boron diffusion along the [001]-tilt Σ13 (510) symmetric grain boundary in bcc W; RPBE (remark: the same calculation in r2SCAN missed its lab check); segregation energy relative to the most stable site in bulk W (negative = favourable) -4.37 eV